compound & symmetry & system & theory & remark & result & lab value \\
\hline
AlGa3Au3CuTe8 & P-4 & temperature: 300 & Boltzmann equation in r²SCAN+rVV10 & - & lattice thermal conductivity (κxx + κyy + κzz)/3 at 300 K (r2SCAN, BTE) 0.45 W/(m K); smallest principal value of the lattice thermal conductivity tensor at 300 K from the Boltzmann transport equation with r²SCAN 0.42 W/(m K); max-to-min anisotropy ratio of the phonon thermal conductivity at 300 K from r²SCAN BTE calculations 1.12; mean fractional phonon linewidth at T = 300 K from r²SCAN Boltzmann transport calculations 5.70 % & - \\
Mg4HfSnC2N8 & P2/m & - & DFT (PBEsol) & - & modulus of elasticity in shear 40 GPa; modulus of elasticity in tension 109 GPa & - \\
WRbSbO6 & Ima2 & - & G0W0 with spin-orbit coupling & - & calculated band-gap energy 4.94 eV & - \\
OsCo2Ge4 (123) & I41/a & no spin & r2SCAN meta-GGA & - & work function 4.65 eV & - \\
ZnGdPO & R-3m & - & r2SCAN meta-GGA & - & cutoff MFP giving half of the total lattice thermal conductivity at 300 K by the BTE with the r2SCAN meta-GGA 64.6 nm; four-phonon contribution to the total scattering rate of heat-carrying phonons at 300 K (BTE, r2SCAN) 7.0 % & - \\
Pd2K2Ge & R-3m & - & r2SCAN meta-GGA & - & density 3.58 g/cm^3; E_compound − E_competing phases 11 meV/atom; cohesive energy 3.06 eV atom⁻¹; DOS(EF) 0.52 per eV per atom & - \\
(C2H6)(CH4)(HCl)2(PBrF2) & P1 & (110) facet & r²SCAN+rVV10 & - & surface energy 0.08 J m⁻² & - \\
Ag2Pd3Sr & P6/mmm & - & r2SCAN meta-GGA & - & E_form -0.37 eV atom⁻¹ & - \\
magnesium orthosilicate & Fd-3m & - & GW (G0W0 from r²SCAN) & - & calculated band-gap energy 8.65 eV & Mg2SiO4 (forsterite, Pnma): band gap 8.4 eV (single crystal) \\
W2ZrN4 (11-23) & P-31m & - & r2SCAN meta-GGA & - & surface energy 2.10 J m⁻² & - \\
CrGaF6 & P312 & temperature: 300 & Boltzmann equation in the hybrid HSE06 & - & avg. phonon linewidth/frequency (300 K, BTE, HSE06) 1.35 %; relative coherence contribution to the lattice thermal conductivity at 300 K (BTE, HSE06) 2.04 % & - \\
TmZr6N8 & Fm-3m & - & r2SCAN meta-GGA & - & density 7.19 g/cm^3; E_compound − E_competing phases 107 meV/atom; DOS(EF) 0.15 per eV per atom & - \\
AlPS4 & P-42c & - & r²SCAN+rVV10 & - & E_form -0.69 eV atom⁻¹ & - \\
VBiCs2O6 & Pnma & temperature: 300 & r2SCAN meta-GGA & - & four-phonon contribution to the total scattering rate of heat-carrying phonons at 300 K (BTE, r2SCAN) 17.0 %; cutoff MFP giving half of the total lattice thermal conductivity at 300 K by the BTE with the r2SCAN meta-GGA 3.5 nm & - \\
Sc3SiB5 & Amm2 & - & r2SCAN meta-GGA & - & phonon-limited resistivity at 300 K along the most conductive direction (r2SCAN, with any spin-orbit correction) 9.73 μΩ-cm & - \\
CuV3O8 & P-1 & - & r2SCAN meta-GGA & - & magnetic moment per atom 0.00 Bohr magnetons per atom & - \\
CdIn3SnP5 & C2221 & - & r²SCAN+rVV10 & - & E_form -0.28 eV atom⁻¹ & - \\
Sc31N32 & Pm-3m & - & r2SCAN meta-GGA & the magnetic order is undecided & largest site-resolved magnetic moment 0.21 μB; net magnetization 0.03 T; absolute value of the spin polarization at EF 0.00 %; FM stabilisation energy against the most favourable competing order 3 meV per magnetic atom & - \\
calcium diboride & P6/mmm & - & r2SCAN meta-GGA & - & density 2.80 g/cm^3; cohesive energy 5.03 eV atom⁻¹; DOS(EF) 0.294 per eV per atom & - \\
Sr2Ba2AsPH2 & P21 & - & DD-RSH-CAM with spin-orbit coupling & - & calculated minimum direct energy gap less the fundamental gap with the dielectric-dependent range-separated hybrid DD-RSH-CAM 0.28 eV & - \\
TiAl2MgN4 & Pmn21 & - & r2SCAN meta-GGA & - & modulus of elasticity in shear 88 GPa; modulus of elasticity in tension 226 GPa & - \\
NbTiO4 & I41md & - & r²SCAN+U & - & volume per atom 11.4 Å³ per atom & - \\
Pt3P3S3Cl & Cc & - & r2SCAN meta-GGA & - & density 6.44 g/cm^3; E_compound − E_competing phases -1 meV/atom; cohesive energy 4.41 eV atom⁻¹ & - \\
AlGa2SrLiN4 & P42/m & - & HSE06 hybrid DFT & - & calculated minimum direct band gap 3.66 eV; calculated electronic band gap Eg with SOC included 3.65 eV & - \\
ScNi2BiO6 & R3 & - & r²SCAN+U & - & calculated band-gap energy 1.52 eV & - \\
NiYSi2 & Cmcm & - & r2SCAN meta-GGA & - & density 5.25 g/cm^3; E_compound − E_competing phases -30 meV/atom; cohesive energy 5.40 eV atom⁻¹; DOS(EF) 0.34 per eV per atom & - \\
MnSi3P5 & P1 & - & r2SCAN meta-GGA & - & E_form -0.21 eV atom⁻¹ & - \\
silicon telluride & Cm & temperature: 300 & Boltzmann equation in r²SCAN+rVV10 & relaxed again to a c axis 8% shorter than its try's & lattice thermal conductivity (κxx + κyy + κzz)/3 at 300 K (r2SCAN, BTE) 0.67 W/(m K); smallest principal value of the lattice thermal conductivity tensor at 300 K from the Boltzmann transport equation with r²SCAN 0.31 W/(m K); max-to-min anisotropy ratio of the phonon thermal conductivity at 300 K from r²SCAN BTE calculations 2.89; mean fractional phonon linewidth at T = 300 K from r²SCAN Boltzmann transport calculations 1.80 %; off-diagonal share of the lattice thermal conductivity at 300 K from r2SCAN Boltzmann transport 9.77 % & - \\
Ca6As2Se3 & C2/m & - & r²SCAN+rVV10 & - & E_form -1.80 eV atom⁻¹ & - \\
GeSbTe & Pnna & temperature: 600, bands: hse06, carriers: electrons, doping: 19 & AMSET without the carriers' screening of phonons (r²SCAN's bands fitted to HSE06's, with spin-orbit coupling) & - & S (AMSET, ne = 10¹⁹ cm⁻³, T = 600 K) -229 μV K⁻¹; n-type PF_max at 600 K calculated with AMSET 10.1 μW/(cm K²); peak n-type thermoelectric power factor S²σ at 600 K along the most favorable axis, from AMSET 14.5 μW/(cm K²); best-to-worst-axis S²σ ratio at 600 K from AMSET, at the electron concentration that maximizes the best-axis S²σ 2.2; maximum n-type thermoelectric figure of merit at 600 K for an assumed κL 0.45 & - \\
monoclinic yttrium oxytungstate (013) & - & - & r²SCAN+rVV10 & may be polar & surface energy 1.36 J m⁻² & - \\
TaHgSr2O6 & P-1 & - & r²SCAN+D3 & - & density 7.75 g/cm^3; E_compound − E_competing phases 105 meV/atom; DOS(EF) 0.15 per eV per atom & - \\